Computed values

[DFT (LDA)] RhCuAg2 in Cmmm, No. 65 (remark: doubtful: it includes the strain energy of another functional's geometry): energy of mixing from RhCu3 and RhAg3 in the Cmmm structure = 74.66 meV/atom